With scalar-relativistic CCSD(T), we obtain for the Cr + Sb system (two neutral atoms in free space) (lowest electronic state found, relative to the separate atoms) (remark: not checked against measurements) an energy relative to the separated atoms at R = 1 Å of 168.2 eV, an energy relative to the separated atoms at R = 1.1 Å of 111.7 eV, an energy relative to the separated atoms at R = 1.2 Å of 73.19 eV, an energy relative to the separated atoms at R = 1.3 Å of 47.98 eV, an energy relative to the separated atoms at R = 1.4 Å of 31.57 eV and an energy relative to the separated atoms at R = 1.5 Å of 20.51 eV.
Calculations on an isolated pair of neutral Cl and Mo atoms (lowest electronic state found, relative to the separate atoms) with scalar-relativistic Hartree-Fock (remark: not checked against measurements) yield an energy relative to the separated atoms at R = 2 Å of -1.063 eV.
With scalar-relativistic MP2, we obtain for the Mn + Ag system (two neutral atoms in free space) (lowest electronic state found, relative to the separate atoms) (remark: not checked against measurements) an energy relative to the separated atoms at R = 2.2 Å of -0.608 eV and an energy relative to the separated atoms at R = 2.4 Å of -1.035 eV.
With scalar-relativistic r2SCAN, we obtain for an isolated pair of neutral P and Xe atoms (lowest electronic state found, relative to the separate atoms) (remark: not checked against measurements) an energy relative to the separated atoms at R = 3.25 Å of 0.154 eV, an energy relative to the separated atoms at R = 3.5 Å of 0.058 eV and an energy relative to the separated atoms at R = 3.75 Å of 0.015 eV.
Calculations on the Hf + Re system (two neutral atoms in free space) (lowest electronic state found, relative to the separate atoms) with scalar-relativistic Hartree-Fock (remark: not checked against measurements) yield an energy relative to the separated atoms at R = 1 Å of 264.5 eV.
Calculations on the S + Ta system (two neutral atoms in free space) (lowest electronic state found, relative to the separate atoms) with scalar-relativistic r2SCAN (remark: not checked against measurements; lacks spin-orbit coupling, which matters here) yield an energy relative to the separated atoms at R = 1.5 Å of 8.503 eV, an energy relative to the separated atoms at R = 1.6 Å of 2.603 eV, an energy relative to the separated atoms at R = 1.8 Å of -3.660 eV and an energy relative to the separated atoms at R = 2 Å of -5.753 eV.
Calculations on the Br + I system (two neutral atoms in free space) (lowest electronic state found, relative to the separate atoms) with scalar-relativistic PBE0 (remark: not checked against measurements) yield an energy relative to the separated atoms at R = 0.7 Å of 926.7 eV, an energy relative to the separated atoms at R = 0.8 Å of 563.6 eV, an energy relative to the separated atoms at R = 0.9 Å of 351.6 eV, an energy relative to the separated atoms at R = 1 Å of 227.9 eV, an energy relative to the separated atoms at R = 1.1 Å of 152.2 eV and an energy relative to the separated atoms at R = 1.2 Å of 103.1 eV.
With scalar-relativistic PBE0, we obtain for the Tc + Hf system (two neutral atoms in free space) (lowest electronic state found, relative to the separate atoms) (remark: not checked against measurements) an energy relative to the separated atoms at R = 0.35 Å of 10334.8 eV, an energy relative to the separated atoms at R = 0.4 Å of 7068.6 eV, an energy relative to the separated atoms at R = 0.45 Å of 4942.6 eV, an energy relative to the separated atoms at R = 0.5 Å of 3468.0 eV, an energy relative to the separated atoms at R = 0.6 Å of 1818.7 eV and an energy relative to the separated atoms at R = 0.7 Å of 1028.4 eV.
With scalar-relativistic Hartree-Fock, we obtain for the Rb + Sb system (two neutral atoms in free space) (lowest electronic state found, relative to the separate atoms) (remark: not checked against measurements) an energy relative to the separated atoms at R = 0.7 Å of 967.6 eV, an energy relative to the separated atoms at R = 0.8 Å of 589.3 eV, an energy relative to the separated atoms at R = 0.9 Å of 368.6 eV, an energy relative to the separated atoms at R = 1 Å of 240.7 eV, an energy relative to the separated atoms at R = 1.1 Å of 163.0 eV and an energy relative to the separated atoms at R = 1.2 Å of 113.1 eV.
Calculations on the Cd + La system (two neutral atoms in free space) (lowest electronic state found, relative to the separate atoms) with scalar-relativistic ωB97M-V (remark: not checked against measurements) yield an energy relative to the separated atoms at R = 2.4 Å of 1.497 eV, an energy relative to the separated atoms at R = 2.6 Å of 0.532 eV, an energy relative to the separated atoms at R = 2.8 Å of 0.084 eV and an energy relative to the separated atoms at R = 3 Å of -0.081 eV.
Calculations on the H + He system (two neutral atoms in free space) (lowest electronic state found, relative to the separate atoms) with scalar-relativistic CCSD(T) (remark: not checked against measurements) yield an energy relative to the separated atoms at R = 0.6 Å of 6.376 eV, an energy relative to the separated atoms at R = 0.7 Å of 4.686 eV, an energy relative to the separated atoms at R = 0.8 Å of 3.520 eV, an energy relative to the separated atoms at R = 0.9 Å of 2.663 eV, an energy relative to the separated atoms at R = 1 Å of 2.014 eV and an energy relative to the separated atoms at R = 1.1 Å of 1.520 eV.
Calculations on the C + Sb system (two neutral atoms in free space) (lowest electronic state found, relative to the separate atoms) with scalar-relativistic r2SCAN (remark: not checked against measurements) yield an energy relative to the separated atoms at R = 1.1 Å of 34.41 eV, an energy relative to the separated atoms at R = 1.2 Å of 20.31 eV, an energy relative to the separated atoms at R = 1.3 Å of 10.82 eV, an energy relative to the separated atoms at R = 1.4 Å of 4.605 eV, an energy relative to the separated atoms at R = 1.5 Å of 0.702 eV and an energy relative to the separated atoms at R = 1.6 Å of -1.609 eV.